Calculated properties

Calculations on amorphous Ta52Si28Hf20 oxide with r²SCAN+rVV10 (remark: a learned potential made the glass) yield a harmonic heat capacity (500 K) of 0.400 J/(g K) and a harmonic heat capacity (600 K) of 0.418 J/(g K).